Calculated properties

crystal	case	theory	work function φ [eV]
CsCl-type TiFe	(110)-oriented surface, 16.5 Å thick film	WC	4.49